Task: estimate the G0W0@ωB97X-D3(BJ)//ωB97X-D3(BJ) result for gaseous Zr(OMe)4(NHMe2) (name: (dimethylamine)tetramethoxozirconium) (remark: not checked against measurements).
Answer: negative of the energy of occupied level 1 relative to vacuum, counted from the highest, degenerate levels grouped 9.5 eV, negative of the energy of occupied level 2 relative to vacuum, counted from the highest, degenerate levels grouped 9.9 eV, negative of the energy of occupied level 3 relative to vacuum, counted from the highest, degenerate levels grouped 10.2 eV, negative of the energy of occupied level 4 relative to vacuum, counted from the highest, degenerate levels grouped 10.6 eV, negative of the energy of occupied level 5 relative to vacuum, counted from the highest, degenerate levels grouped 13.5 eV and negative of the energy of occupied level 6 relative to vacuum, counted from the highest, degenerate levels grouped 14.2 eV

Q: What does G0W0@ωB97X-D3(BJ)//ωB97X-D3(BJ) give for gaseous ScH3 (name: scandium trihydride) (remark: not checked against measurements)?
A: The negative of the energy of occupied level 1 relative to vacuum, counted from the highest, degenerate levels grouped is 10.2 eV, the negative of the energy of occupied level 2 relative to vacuum, counted from the highest, degenerate levels grouped is 11.3 eV and the negative of the energy of occupied level 3 relative to vacuum, counted from the highest, degenerate levels grouped is 39.7 eV.

Q: What does G0W0@ωB97X-D3(BJ)//ωB97X-D3(BJ) give for gaseous BCl2(OMe) (name: dichloro(methoxy)borane)?
A: The negative of the energy of occupied level 1 relative to vacuum, counted from the highest, degenerate levels grouped is 11.7 eV, the negative of the energy of occupied level 2 relative to vacuum, counted from the highest, degenerate levels grouped is 11.9 eV, the negative of the energy of occupied level 3 relative to vacuum, counted from the highest, degenerate levels grouped is 12.2 eV, the negative of the energy of occupied level 4 relative to vacuum, counted from the highest, degenerate levels grouped is 12.6 eV, the negative of the energy of occupied level 5 relative to vacuum, counted from the highest, degenerate levels grouped is 12.8 eV and the negative of the energy of occupied level 6 relative to vacuum, counted from the highest, degenerate levels grouped is 13.8 eV.

Task: estimate the G0W0@ωB97X-D3(BJ)//ωB97X-D3(BJ) result for gaseous TaOI2 (name: diiodooxotantalum) (remark: not checked against measurements).
Answer: negative of the energy of occupied level 1 relative to vacuum, counted from the highest, degenerate levels grouped 8.8 eV, negative of the energy of occupied level 2 relative to vacuum, counted from the highest, degenerate levels grouped 10.3 eV, negative of the energy of occupied level 3 relative to vacuum, counted from the highest, degenerate levels grouped 10.7 eV, negative of the energy of occupied level 4 relative to vacuum, counted from the highest, degenerate levels grouped 10.7 eV, negative of the energy of occupied level 5 relative to vacuum, counted from the highest, degenerate levels grouped 10.8 eV and negative of the energy of occupied level 6 relative to vacuum, counted from the highest, degenerate levels grouped 11.2 eV

Task: estimate the G0W0@ωB97X-D3(BJ)//ωB97X-D3(BJ) result for gaseous GaMe2(CF3) (name: dimethyl(trifluoromethyl)gallium).
Answer: negative of the energy of occupied level 1 relative to vacuum, counted from the highest, degenerate levels grouped 10.7 eV

Task: estimate the G0W0@ωB97X-D3(BJ)//ωB97X-D3(BJ) result for gaseous MoO2(OMe) (name: methoxodioxomolybdenum) (remark: not checked against measurements).
Answer: negative of the energy of occupied level 1 relative to vacuum, counted from the highest, degenerate levels grouped 9.0 eV, negative of the energy of occupied level 2 relative to vacuum, counted from the highest, degenerate levels grouped 11.3 eV, negative of the energy of occupied level 3 relative to vacuum, counted from the highest, degenerate levels grouped 11.6 eV, negative of the energy of occupied level 4 relative to vacuum, counted from the highest, degenerate levels grouped 12.3 eV, negative of the energy of occupied level 5 relative to vacuum, counted from the highest, degenerate levels grouped 12.6 eV and negative of the energy of occupied level 6 relative to vacuum, counted from the highest, degenerate levels grouped 13.0 eV

Task: estimate the G0W0@ωB97X-D3(BJ)//ωB97X-D3(BJ) result for gaseous GaBr3(C2H4) (name: tribromo(ethylene)gallium).
Answer: negative of the energy of occupied level 1 relative to vacuum, counted from the highest, degenerate levels grouped 10.5 eV

Task: estimate the G0W0@ωB97X-D3(BJ)//ωB97X-D3(BJ) result for gaseous ZnMe(Me-amd) (name: (N,N'-dimethylacetamidinato)(methyl)zinc).
Answer: negative of the energy of occupied level 1 relative to vacuum, counted from the highest, degenerate levels grouped 7.8 eV

Task: estimate the G0W0@ωB97X-D3(BJ)//ωB97X-D3(BJ) result for gaseous InMe(acac) (name: (acetylacetonato)(methyl)indium) (remark: not checked against measurements).
Answer: negative of the energy of occupied level 1 relative to vacuum, counted from the highest, degenerate levels grouped 7.1 eV, negative of the energy of occupied level 2 relative to vacuum, counted from the highest, degenerate levels grouped 8.8 eV, negative of the energy of occupied level 3 relative to vacuum, counted from the highest, degenerate levels grouped 9.8 eV, negative of the energy of occupied level 4 relative to vacuum, counted from the highest, degenerate levels grouped 9.9 eV, negative of the energy of occupied level 5 relative to vacuum, counted from the highest, degenerate levels grouped 10.4 eV and negative of the energy of occupied level 6 relative to vacuum, counted from the highest, degenerate levels grouped 11.5 eV

Q: What does G0W0@ωB97X-D3(BJ)//ωB97X-D3(BJ) give for gaseous Ir(Me-amd)(C2H4)2 (name: (N,N'-dimethylacetamidinato)bis(ethylene)iridium) (remark: not checked against measurements)?
A: The negative of the energy of occupied level 1 relative to vacuum, counted from the highest, degenerate levels grouped is 6.9 eV, the negative of the energy of occupied level 2 relative to vacuum, counted from the highest, degenerate levels grouped is 7.5 eV, the negative of the energy of occupied level 3 relative to vacuum, counted from the highest, degenerate levels grouped is 7.6 eV, the negative of the energy of occupied level 4 relative to vacuum, counted from the highest, degenerate levels grouped is 8.3 eV, the negative of the energy of occupied level 5 relative to vacuum, counted from the highest, degenerate levels grouped is 9.0 eV and the negative of the energy of occupied level 6 relative to vacuum, counted from the highest, degenerate levels grouped is 9.7 eV.

Task: estimate the G0W0@ωB97X-D3(BJ)//ωB97X-D3(BJ) result for gaseous GeCl4(py) (name: tetrachloro(pyridine)germanium).
Answer: negative of the energy of occupied level 1 relative to vacuum, counted from the highest, degenerate levels grouped 10.4 eV, negative of the energy of occupied level 2 relative to vacuum, counted from the highest, degenerate levels grouped 10.8 eV, negative of the energy of occupied level 3 relative to vacuum, counted from the highest, degenerate levels grouped 11.1 eV, negative of the energy of occupied level 4 relative to vacuum, counted from the highest, degenerate levels grouped 11.2 eV, negative of the energy of occupied level 5 relative to vacuum, counted from the highest, degenerate levels grouped 11.3 eV and negative of the energy of occupied level 6 relative to vacuum, counted from the highest, degenerate levels grouped 11.7 eV

Task: estimate the G0W0@ωB97X-D3(BJ)//ωB97X-D3(BJ) result for gaseous TeMe(SH) (name: methyl(sulfanyl)tellurium).
Answer: negative of the energy of occupied level 1 relative to vacuum, counted from the highest, degenerate levels grouped 8.2 eV

Q: What does G0W0@ωB97X-D3(BJ)//ωB97X-D3(BJ) give for gaseous PCl2(OiPr) (name: dichloro(isopropoxy)phosphine)?
A: The negative of the energy of occupied level 1 relative to vacuum, counted from the highest, degenerate levels grouped is 10.2 eV, the negative of the energy of occupied level 2 relative to vacuum, counted from the highest, degenerate levels grouped is 11.3 eV, the negative of the energy of occupied level 3 relative to vacuum, counted from the highest, degenerate levels grouped is 11.5 eV, the negative of the energy of occupied level 4 relative to vacuum, counted from the highest, degenerate levels grouped is 12.1 eV, the negative of the energy of occupied level 5 relative to vacuum, counted from the highest, degenerate levels grouped is 12.2 eV and the negative of the energy of occupied level 6 relative to vacuum, counted from the highest, degenerate levels grouped is 12.6 eV.

Task: estimate the G0W0@ωB97X-D3(BJ)//ωB97X-D3(BJ) result for gaseous Mo(SiH3)F5 (name: pentafluoro(silyl)molybdenum) (remark: not checked against measurements).
Answer: negative of the energy of occupied level 1 relative to vacuum, counted from the highest, degenerate levels grouped 10.8 eV, negative of the energy of occupied level 2 relative to vacuum, counted from the highest, degenerate levels grouped 13.5 eV, negative of the energy of occupied level 3 relative to vacuum, counted from the highest, degenerate levels grouped 13.7 eV, negative of the energy of occupied level 4 relative to vacuum, counted from the highest, degenerate levels grouped 14.2 eV, negative of the energy of occupied level 5 relative to vacuum, counted from the highest, degenerate levels grouped 14.8 eV and negative of the energy of occupied level 6 relative to vacuum, counted from the highest, degenerate levels grouped 15.2 eV

Q: What does G0W0@ωB97X-D3(BJ)//ωB97X-D3(BJ) give for gaseous MoF4Cl2 (name: dichlorotetrafluoromolybdenum) (remark: not checked against measurements)?
A: The negative of the energy of occupied level 1 relative to vacuum, counted from the highest, degenerate levels grouped is 12.6 eV, the negative of the energy of occupied level 2 relative to vacuum, counted from the highest, degenerate levels grouped is 12.7 eV, the negative of the energy of occupied level 3 relative to vacuum, counted from the highest, degenerate levels grouped is 13.0 eV, the negative of the energy of occupied level 4 relative to vacuum, counted from the highest, degenerate levels grouped is 15.0 eV, the negative of the energy of occupied level 5 relative to vacuum, counted from the highest, degenerate levels grouped is 15.7 eV and the negative of the energy of occupied level 6 relative to vacuum, counted from the highest, degenerate levels grouped is 15.7 eV.

Task: estimate the G0W0@ωB97X-D3(BJ)//ωB97X-D3(BJ) result for gaseous Ge(allyl)2 (name: bis(allyl)germanium).
Answer: negative of the energy of occupied level 1 relative to vacuum, counted from the highest, degenerate levels grouped 8.0 eV, negative of the energy of occupied level 2 relative to vacuum, counted from the highest, degenerate levels grouped 9.1 eV, negative of the energy of occupied level 3 relative to vacuum, counted from the highest, degenerate levels grouped 9.7 eV, negative of the energy of occupied level 4 relative to vacuum, counted from the highest, degenerate levels grouped 11.2 eV, negative of the energy of occupied level 5 relative to vacuum, counted from the highest, degenerate levels grouped 12.4 eV and negative of the energy of occupied level 6 relative to vacuum, counted from the highest, degenerate levels grouped 13.3 eV

Q: What does G0W0@ωB97X-D3(BJ)//ωB97X-D3(BJ) give for gaseous RhH2Cl (name: chlorodihydridorhodium) (remark: not checked against measurements; a species has a lower, rearranged form)?
A: The negative of the energy of occupied level 1 relative to vacuum, counted from the highest, degenerate levels grouped is 9.5 eV, the negative of the energy of occupied level 2 relative to vacuum, counted from the highest, degenerate levels grouped is 9.6 eV, the negative of the energy of occupied level 3 relative to vacuum, counted from the highest, degenerate levels grouped is 10.3 eV, the negative of the energy of occupied level 4 relative to vacuum, counted from the highest, degenerate levels grouped is 12.0 eV, the negative of the energy of occupied level 5 relative to vacuum, counted from the highest, degenerate levels grouped is 12.1 eV and the negative of the energy of occupied level 6 relative to vacuum, counted from the highest, degenerate levels grouped is 12.6 eV.